Computed values

With TASK, we obtain for P on Si's site with added H near the interface of nitrided SiO2 on the polar faces of 4H-SiC (3.3 Å into the 4H-SiC from interface 1 (4H-SiC Si face (0001), SiO2 nitrided)) (remark: one site in one model; shallow levels aren't counted; the passivant doesn't stay bonded at the defect; its depth differs with its charge) a thermodynamically stable charge state with EF at the 4H-SiC valence band maximum of 2 e and a lowest-formation-energy charge state at the 4H-SiC conduction band minimum of 0.00 e.